Simulation summary

* beta-Si3N4 (P63/m, hexagonal), P atom occupying a N lattice site, charge +1, spin 1/2, on the N site with 3 Si at a mean 1.73 Å, about C3h symmetry, nucleus: Si with 4 N at 1.72 to 1.74 Å, 3.97 Å from the atom with the most spin, mean of 6 alike: HSE06 hybrid DFT (remark: this charge is never the stable one; the isotropic part lacks core polarization) ²⁹Si a_iso -0.45 MHz, ²⁹Si anisotropic HFCC A_aniso (A∥ = A_iso + 2A_aniso) -0.21 MHz
* 4H-SiC, W atom occupying a Si lattice site, 4H polytype, charge -1, spin 3/2, on the hexagonal site of Si, about C3v symmetry, nucleus: Si with 4 C at 1.85 to 1.90 Å, 3.11 Å from the atom with the most spin, mean of 6 alike: r²SCAN on HSE06 geometries (remark: the isotropic part lacks core polarization) ²⁹Si a_iso -18.8 MHz, ²⁹Si anisotropic HFCC A_aniso (A∥ = A_iso + 2A_aniso) -0.93 MHz
* diamond cubic Si (Fd-3m), Ge on Si's site next to Zn on Si's site, charge -1, spin 1/2, about Cs symmetry, nucleus: Si with 3 Si at 2.33 to 2.36 Å and 1 Zn at 2.35 Å, 3.88 Å from the atom with the most spin, mean of 2 alike: HSE06 hybrid DFT (remark: sensitive to the k-mesh; the isotropic part lacks core polarization) ²⁹Si a_iso -11.2 MHz, ²⁹Si anisotropic HFCC A_aniso (A∥ = A_iso + 2A_aniso) -4.15 MHz
* sinoite (Si2N2O), vacant O site neighboring a vacant O site, charge -1, spin 1/2, about Cs symmetry, nucleus: Si with 1 O at 1.64 Å and 3 N at 1.72 to 1.73 Å, 3.07 Å from the atom with the most spin, mean of 2 alike: PBEsol on HSE06 geometries (remark: the isotropic part lacks core polarization) ²⁹Si a_iso -62.5 MHz, ²⁹Si anisotropic HFCC A_aniso (A∥ = A_iso + 2A_aniso) -2.30 MHz
* α-quartz SiO2 (P3221, trigonal), N atom occupying an O lattice site neighboring an As atom occupying a Si lattice site, charge -1, spin 1/2, about C1 symmetry, nucleus: Si with 4 O at 1.60 to 1.63 Å, 3.08 Å from the atom with the most spin: PBEsol on HSE06 geometries (remark: this charge is never the stable one; the isotropic part lacks core polarization) ²⁹Si a_iso 8.46 MHz, ²⁹Si anisotropic HFCC A_aniso (A∥ = A_iso + 2A_aniso) -0.90 MHz
* zinc-blende Si0.5Ge0.5, H interstitial neighboring a B atom occupying a Ge lattice site, an ordered alloy, charge -1, spin 1/2, about C3v symmetry, nucleus: Si with 1 B at 2.05 Å and 3 Ge at 2.40 to 2.44 Å, 4.05 Å from the atom with the most spin, mean of 3 alike: r²SCAN on HSE06 geometries (remark: this charge is never the stable one; probably depends on the cell's size; the isotropic part lacks core polarization) ²⁹Si a_iso 9.08 MHz, ²⁹Si anisotropic HFCC A_aniso (A∥ = A_iso + 2A_aniso) -0.62 MHz
* HfSiO4 (I41/amd), P on Si's site, charge -2, spin 1/2, about C1 symmetry, nucleus: Si with 4 O at 1.66 to 1.75 Å and 1 P at 2.44 Å, 2.44 Å from the atom with the most spin: PBEsol on HSE06 geometries (remark: this charge is never the stable one; the isotropic part lacks core polarization) ²⁹Si a_iso -50.3 MHz, ²⁹Si anisotropic HFCC A_aniso (A∥ = A_iso + 2A_aniso) -4.91 MHz